Computed values

Compound  Case  Functional  Remark  Quadrupole coupling C_Q of ⁷¹Ga [MHz]
non-crystalline InGaZnO$_4$ formed by cooling at 270 kelvin per picosecond  Ga atom (bonded to 4 O; 3.56 Å from the defect) at interstitial H (charge +1; as a hydroxyl; nearest metals Zn at 2.4 Å, Zn at 2.6 Å, In at 2.7 Å, Ga at 3.0 Å and In at 3.0 Å)  LAK on r²SCAN geometries  such values missed their lab check; a learned potential made the glass; includes a lasting rearrangement of the glass  -21.8